{"compound": "4H-SiC", "system": "P_C–Mg_Si center, 4H polytype, charge +2, spin 3/2, on the quasi-cubic site of C and the quasi-cubic site of Si, about C3v symmetry, nucleus: Si with 4 C at 1.85 to 1.88 Å, 1.85 Å from the atom with the most spin, mean of 6 alike", "method": "DD-PBE0 on HSE06 geometries", "net spin on the atom (in its Voronoi cell) [electrons]": 0.002}
{"compound": "zincblende SiGe", "space_group": "F-43m, No. 216", "system": "Co_Si center, an ordered alloy, charge -2, spin 3/2, about Td symmetry, nucleus: Si with 4 Ge at 2.39 to 2.41 Å, 3.92 Å from the atom with the most spin, mean of 12 alike", "method": "PBEsol on HSE06 geometries", "net spin on the atom (in its Voronoi cell) [electrons]": 0.026}
{"compound": "cubic GaAs", "system": "Ga_As–Ga_As center, charge -1, spin 1/2, about C1 symmetry, nucleus: Ga with 3 As at 2.45 Å and 1 Ga at 2.55 Å, 2.55 Å from the atom with the most spin", "method": "PBEsol on HSE06 geometries", "remark": "sensitive to the k-mesh", "net spin on the atom (in its Voronoi cell) [electrons]": 0.121}
{"compound": "HfZrO4", "space_group": "Pc, No. 7", "system": "W_Hf–Al_Zr center, polar orthorhombic phase, Hf and Zr in alternate (001) planes, charge -1, spin 1, about C1 symmetry, nucleus: Zr with 7 O at 2.04 to 2.28 Å, 3.46 Å from the atom with the most spin", "method": "HSE06", "net spin on the atom (in its Voronoi cell) [electrons]": 0.005, "net s spin on the atom (in its PAW sphere) [electrons]": 0.002, "net d spin on the atom (in its PAW sphere) [electrons]": 0.003}
{"compound": "tetragonal rutile SnO2", "system": "Cd_Sn center, charge -1, spin 1/2, about C2h symmetry, nucleus: Sn with 6 O at 1.99 to 2.08 Å, 2.04 Å from the atom with the most spin, mean of 2 alike", "method": "HSE06", "net spin on the atom (in its Voronoi cell) [electrons]": -0.003, "net s spin on the atom (in its PAW sphere) [electrons]": -0.004, "net p spin on the atom (in its PAW sphere) [electrons]": -0.002, "net d spin on the atom (in its PAW sphere) [electrons]": 0.001}
{"compound": "wurtzite GaN", "system": "Mn_Ga–Mg_Ga center, charge -1, spin 2, about Cs symmetry, nucleus: Mg with 4 N at 2.03 to 2.09 Å, part of the defect, 3.13 Å from the atom with the most spin", "method": "HSE06", "net spin on the atom (in its Voronoi cell) [electrons]": 0.001, "net s spin on the atom (in its PAW sphere) [electrons]": 0.001}
{"compound": "hexagonal La2O3", "space_group": "P-3m1, No. 164", "system": "O_i–Ge_La center, charge +2, spin 1/2, about C1 symmetry, nucleus: La with 7 O at 2.34 to 2.81 Å, 4.78 Å from the atom with the most spin", "method": "DD-PBE0 on HSE06 geometries", "net spin on the atom (in its Voronoi cell) [electrons]": 0.001}
{"compound": "MgO", "space_group": "Fm-3m", "system": "F on O's site next to Ti on Mg's site, charge +1, spin 1, about C4v symmetry, nucleus: Ti with 5 O at 2.13 to 2.16 Å and 1 F at 2.24 Å, part of the defect and with the most spin", "method": "r2SCAN on HSE06 geometries", "net spin on the atom (in its Voronoi cell) [electrons]": 1.671}
{"compound": "monoclinic ZrO2", "system": "Rh_Zr center, charge +1, spin 1, about C1 symmetry, nucleus: Zr with 7 O at 2.03 to 2.32 Å, 3.45 Å from the atom with the most spin", "method": "DD-PBE0 on HSE06 geometries", "net spin on the atom (in its Voronoi cell) [electrons]": 0.001}
{"compound": "diamond-cubic Ge", "space_group": "Fd-3m", "system": "N on Ge's site next to Si on Ge's site, at the measured lattice, charge 0, spin 1/2, about Cs symmetry, nucleus: Ge with 4 Ge at 2.45 Å, 6.16 Å from the atom with the most spin", "method": "HSE06", "net spin on the atom (in its Voronoi cell) [electrons]": 0.021, "net s spin on the atom (in its PAW sphere) [electrons]": 0.003, "net p spin on the atom (in its PAW sphere) [electrons]": 0.009}
{"compound": "HfO2", "space_group": "Pca21", "system": "Y on Hf's site next to interstitial H, charge +1, spin 1/2, about C1 symmetry, nucleus: Hf with 7 O at 2.03 to 2.31 Å, 4.53 Å from the atom with the most spin", "method": "r2SCAN on HSE06 geometries", "remark": "the electron may be partly the host's own", "net spin on the atom (in its Voronoi cell) [electrons]": 0.001}
{"compound": "sapphire (Al2O3)", "system": "Zr_Al–Si_Al center, charge +1, spin 1/2, about C1 symmetry, nucleus: Al with 6 O at 1.84 to 1.98 Å, 3.57 Å from the atom with the most spin", "method": "DD-PBE0 on HSE06 geometries", "remark": "this charge is never the stable one", "net spin on the atom (in its Voronoi cell) [electrons]": 0.002}
{"compound": "zincblende GaP", "space_group": "F-43m, No. 216", "system": "H_i–Cd_Ga center, charge -1, spin 1/2, about C3v symmetry, nucleus: Ga with 4 P at 2.33 to 2.37 Å, 7.75 Å from the atom with the most spin, mean of 3 alike", "method": "PBEsol on HSE06 geometries", "remark": "this charge is never the stable one", "net spin on the atom (in its Voronoi cell) [electrons]": 0.009}
{"compound": "sinoite (Si2N2O)", "system": "Co_Si center, charge -1, spin 2, about C1 symmetry, nucleus: Si with 1 O at 1.59 Å and 3 N at 1.73 to 1.74 Å, 3.16 Å from the atom with the most spin", "method": "DD-PBE0 on HSE06 geometries", "net spin on the atom (in its Voronoi cell) [electrons]": 0.011}
{"compound": "zincblende InP", "space_group": "F-43m, No. 216", "system": "Na_In center, charge -1, spin 1/2, about C3v symmetry, nucleus: P with 3 In at 2.55 to 2.56 Å and 1 Na at 2.79 Å, with the most spin", "method": "HSE06", "net spin on the atom (in its Voronoi cell) [electrons]": 0.668, "net s spin on the atom (in its PAW sphere) [electrons]": 0.012, "net p spin on the atom (in its PAW sphere) [electrons]": 0.351}
{"compound": "wurtzite AlN", "system": "Zr_Al center, charge 0, spin 1/2, about Cs symmetry, nucleus: N with 3 Al at 1.85 to 1.87 Å and 1 Zr at 2.13 Å, 2.13 Å from the atom with the most spin", "method": "r2SCAN on HSE06 geometries", "net spin on the atom (in its Voronoi cell) [electrons]": 0.055}